DFT results

## Ti8Pb3Ge (Imm2, #44)
DFT-r2SCAN results
average distance d_avg from Pb to the 11 nearest atoms: 2.960 angstrom